DFT results

crystal; symmetry; case; theory; remark; surface formation energy [J m⁻²]
LaK2O6At; Fm-3m, #225; (110) surface, film thickness 6.1 Å; PET-MAD-S 1.6 (machine-learned potential); -; 1.0
Ru3CuAl6; Amm2; (010) surface, 4.3 Å film; DFT-PBEsol; -; 1.9
ordered Rb0.5Li0.5Br; Immm, #71; (100) surface, film thickness 10.7 Å; MACE-MPA-0+D3(BJ) (machine-learned potential); -; 0.4
AlNiPtMg; F-43m, #216; (110) surface, film thickness 12.8 Å; SevenNet-0 (machine-learned potential); -; 1.1
Ni3Co; P-6m2, #187; (11-20) surface, film thickness 6.1 Å; DFT-r2SCAN; doubtful: it includes the strain energy of another functional's geometry; 2.5
Cu2ScCaGe2; P-3m1, #164; (11-20) surface, film thickness 6.3 Å; r2SCAN+SOC; doubtful: it includes the strain energy of another functional's geometry; 1.4
Li2KSbSe4; I-42m, #121; (100) surface, film thickness 7.0 Å; mBEEF; doubtful: it includes the strain energy of another functional's geometry; 0.2
GaZn2Sc3; P4/mmm, #123; (110) surface, film thickness 7.0 Å; r2SCAN+SOC; -; 1.4
GdPtSi; I41md; (100) surface, 8.2 Å film; SevenNet-l3i5 (machine-learned potential); -; 1.2
CoMgK2H6; P-3m1, #164; (11-20) surface, film thickness 11.5 Å; PET-OMat-S (machine-learned potential); -; 0.2
CsSrBr3; R3c; (11-20) surface, 16.7 Å film; DFT-PBEsol; -; 0.2
CoIrSc2; Fm-3m, #225; (110) surface, film thickness 6.7 Å; DFT-r2SCAN; -; 2.0
InCuPd2; I4/mmm, #139; (100) surface, film thickness 10.1 Å; r2SCAN+SOC; -; 1.4
Y4CS3; I4/mmm, #139; (100) surface, film thickness 5.4 Å; DFT-r2SCAN; -; 0.7
SrZnO2; Pnma; (010) surface, 5.0 Å film; rigid-ion Morse (force field); -; 1.4
SnCs2Br4I2; I4/mmm, #139; (100) surface, film thickness 11.9 Å; r2SCAN+rVV10; -; 0.2
GaInNSb; Pmn21, #31; (100) surface, film thickness 9.6 Å; DFT-HSE06; doubtful: it includes the strain energy of another functional's geometry; 0.2
ZrNbNiP; P21/m; (010) surface, 3.6 Å film; r2SCAN+rVV10; -; 2.5
HfY2N3; I4/mmm, #139; (001) surface, film thickness 14.1 Å; PET-OMAD-S (machine-learned potential); -; 1.0
Al3NiSc3Si2; P-62m, #189; (10-10) surface, film thickness 22.7 Å; DFT-PBEsol; -; 1.6
Ni2PdPt2Fe2; C2/m, #12; (001) surface, film thickness 11.7 Å; rMS-RPBEl; doubtful: it includes the strain energy of another functional's geometry; 2.1
Hg2Zn3Se2Te3; R3m; (11-20) surface, 4.3 Å film; DFT-HSE06; -; 0.2
SnTi5; Cmmm, #65; (100) surface, film thickness 8.0 Å; SOGGA; doubtful: it includes the strain energy of another functional's geometry; 1.9
ordered W0.5Mo0.5Al; P4mm, #99; (110) surface, film thickness 9.1 Å; DFT (LDA); doubtful: it includes the strain energy of another functional's geometry; 2.2